We ran DFT-r2SCAN on an In atom (with a share of the trapped electrons; neighbours O at 2.07, 2.28, 2.29 and 2.37 Å; nearest metal Zn at 2.73 Å; 2.83 Å from the defect) at interstitial H (charge -1; as a hydroxyl; nearest metals Zn at 2.4 Å, Ga at 2.4 Å, Ga at 2.5 Å, Ga at 2.6 Å and In at 2.7 Å) in low-density a-InGaZnO4 model with ρ = 5.53 g·cm⁻³ (remark: a learned potential made the glass; metals trap two of the electrons, and in HSE06 such forms are almost never as stable as charge +1; includes a lasting rearrangement of the glass) and found that its gain of s electrons in the atom's sphere (relative to the same atom without the defect) is 0.15.